Computed values

Crystal & Space group & Case & Theory & Ionization potential (IP) [eV] & experiment \\
\hline
Sr$_2$HfGeO$_6$ (100) & P4/mmm, No. 123 & top layer Sr$_2$O$_2$, then HfGeO$_4$, from the bulk band edges & HSE06 & 5.0 & - \\
BaSrZn$_2$O$_2$Se$_2$ (10-10) & P3m1, No. 156 & top layer a half layer of Zn$_2$O$_2$, then BaSe, from the bulk band edges & HSE06 & 5.2 & - \\
tetragonal perovskite PbTiO$_3$ (110) & - & top layer a half layer of O, then PbTiO, from the bulk band edges & r²SCAN & 6.1 & PbTiO3 (P4mm): ionisation energy = 6.9 eV (valence band maximum relative to vacuum) \\
La$_2$Mn$_2$O$_3$Se$_2$ (101) & I4/mmm, No. 139 & top layer a half layer of MnO, then La, from the bulk band edges & HSE06 & 3.7 & - \\
Ag2SnGeS4 & Pmn21 & (120) surface, ending in Sn over AgS2 and S, from the bulk band edges & r²SCAN & 5.5 & - \\
K3Co2F7 & C2 & (100) surface, ending in F over K, from the bulk band edges & HSE06 & 5.2 & - \\
beta-BiFeO$_3$ (100) & Pnma, No. 62 & top layer 2 O, then Bi, from the bulk band edges & HSE06 & 6.4 & - \\
GaAlN2 & P3m1 & (10-10) surface, ending in AlN over GaN, from the bulk band edges & HSE06 & 6.5 & - \\
barium titanium oxide Ba$_2$Ti$_7$O$_{16}$ & R-3, No. 148 & (11-23) face, top layer 2 O, then 3 O, from the bulk band edges & r²SCAN & 6.2 & - \\
corundum-type In$_2$O$_3$ (01-12) & R-3c, No. 167 & top layer O, then In, from the bulk band edges & r²SCAN & 6.5 & In2O3 (Ia-3): ionisation energy = 8.15 eV \\
Ag$_3$(NO$_3$)$_2$(N$_3$) & Cmc2$_1$, No. 36 & (100) face, top layer O, then Ag, from the bulk band edges & r²SCAN & 6.3 & - \\
KBaAsO$_4$ (100) & Pnma, No. 62 & top layer Ba (out of BaO), then O (out of BaO), K, O, 2 O, As, As, 2 O, O, K, BaO, BaO and K, from the bulk band edges & r²SCAN & 4.7 & - \\
O3-NaCrO$_2$ (10-14) & - & top layer O, then NaCr, from the bulk band edges & r2SCAN+U & 4.2 & - \\
layered hexagonal MgMoN$_2$ (0001) & - & top layer a half layer of Mg, then N, from the bulk band edges & r²SCAN & 2.7 & - \\
Ag$_2$Al$_2$TeS$_3$ (001) & C2, No. 5 & top layer S, then Al, from the bulk band edges & HSE06 & 6.7 & - \\
Sn2GeF8 & C2/m & (001) surface, ending in Sn over F, from the bulk band edges & HSE06 & 7.0 & - \\
Cu$_2$CdGeSe$_3$S (010) & Cm, No. 8 & top layer a half layer of CuSe, then CdGeSeS, from the bulk band edges & HSE06 & 6.0 & - \\
β-Mn2V2O7 & C2/m & (111) surface, ending in O over O, from the bulk band edges & r2SCAN+U & 6.7 & Mn2V2O7 (phase not stated): ionisation energy = 5.5 eV (film, UPS) \\
SrP$_2$O$_6$ (011) & P2$_1$/c, No. 14 & top layer O, then PO$_2$, from the bulk band edges & r²SCAN & 8.2 & - \\
monoclinic Ag2TeSeS2(11-1) slab & Cc & outermost layer Ag0.5Se (out of AgSe), subsurface Ag, from the bulk band edges & r2SCAN+rVV10 & 5.5 & - \\
K3Na(SO4)2 & P-3m1 & (10-10) surface, ending in half a plane of KNa over 2 O, from the bulk band edges & HSE06 & 6.2 & - \\
CdIn4P4Se & R3m & (11-20) surface, ending in CdIn4P4Se over CdIn4P4Se, from the bulk band edges & r2SCAN+rVV10 & 5.4 & - \\
barium calcium ruthenium oxide Ba$_3$CaRuO$_6$ & R-3c, No. 167 & (10-11) face, top layer O, then BaCa, from the bulk band edges & r²SCAN & 1.9 & - \\
In3AlP4 & P-43m & (110) surface, ending in InAlP2 over P, from the bulk band edges & HSE06 & 5.8 & - \\